Simulation summary

With r²SCAN, we obtain for CuMg4O5 (C2/m) (at 600 K) a κph ∥ a of 7.1 W/(m·K), a lattice thermal conductivity along [010] of 8.5 W/(m·K) and a κ_lat (c axis) of 8.8 W/(m·K).